When monoclinic LiIrF4 in #13 (NSP calculation) is calculated with r2SCAN meta-GGA, the cell volume per atom is 11.2 Å^3/atom.

When tetragonal NiCuHg4 in #123 is calculated with r2SCAN meta-GGA, the density ρ is 12.86 g/cm3, the energy relative to competing phases is 88 meV atom⁻¹, the energy of cohesion is 1.65 eV per atom and the density of states at the Fermi energy is 0.32 per eV per atom.

We ran r2SCAN meta-GGA on K5Mo11O31 in Amm2 and found that its cell volume per atom is 12.5 Å^3/atom.

When hexagonal CeIr2B in #180 is calculated with DFT (PBE), the density ρ is 13.62 g/cm3, the energy of cohesion is 6.98 eV per atom and the density of states at the Fermi energy is 0.89 per eV per atom.

We ran r2SCAN meta-GGA on orthorhombic NbAu3 in #63 and found that its cell volume per atom is 17.4 Å^3/atom.

We ran r2SCAN+rVV10 on monoclinic Cs6Ti2S9 in #6 and found that its cell volume per atom is 32.1 Å^3/atom.

In experiments on CrAs (MnP type), the ordered moment is 1.7 μB (for Cr, double-helix order). In experiments on CrAs (zincblende, F-43m), the saturation magnetisation is 0.704 T. We ran r2SCAN meta-GGA on hexagonal chromium arsenide in #194 and found that its maximum local magnetic moment is 2.84 μB, its magnetisation μ0M is 0.00 T, its magnitude of the spin polarisation P at the Fermi energy is 0.0 % and its energy gain of the FM state over the most stable alternative spin configuration is -26 meV per magnetic atom.

When tetragonal KLiF2 in #122 is calculated with r2SCAN0, the calculated band gap is 10.08 eV.

When monoclinic Be2Ga2O5 in #15 is calculated with r2SCAN meta-GGA, the compression modulus is 200 GPa.

When monoclinic Mg(SO3F)2·4H2O in #12 is calculated with DD-r2SCANH, the smallest vertical gap relative to the band gap Eg, both from DD-r2SCANH is 0.08 eV.

When LiMgAlAs2 in P-4m2 is calculated with r2SCAN meta-GGA, the net spin moment is 0.00 μ_B/atom.

When Lu10Mg3Ti3O24 in P-1 is calculated with r2SCANh, the net spin moment is 0.00 μ_B/atom.

When orthorhombic ZrNbP in #62 is calculated with r2SCAN meta-GGA, the net spin moment is 0.00 μ_B/atom.

When orthorhombic LaBiO2Se in #63 is calculated with HSE06+D3, the E_f is -2.20 eV per atom.

We ran r2SCAN meta-GGA on orthorhombic Al2VO4 in #74 and found that its density ρ is 4.19 g/cm3, its energy relative to competing phases is 70 meV atom⁻¹ and its energy of cohesion is 6.27 eV per atom.

When monoclinic CuVF8 in #4 is calculated with r2SCAN+U, the cell volume per atom is 13.0 Å^3/atom.